First-principles data

1. amorphous SiO2 with 4.1 OH per nm², band of the scissor of CH2 bonded to C and N (mixed with the antisymmetric deformation of CH3 bonded to C; the higher in wavenumber of 2 such; one mode per cell) at the reacting site before the step O-H* + (O)2Hf(NEtMe)2* → (O)3Hf(NEtMe)* + HNEtMe (earlier: Hf(NEtMe)4 binds at O-H and loses NEtMe as HNEtMe, then the grafted group loses NEtMe as HNEtMe to another O-H), 1.5 nm² cell: PBEsol (remark: not checked against measurements; one small patch, and a learned potential made the glass; rough, from few k-points) sum of the two in-plane components of the infrared intensity per cell 1.4 km/mol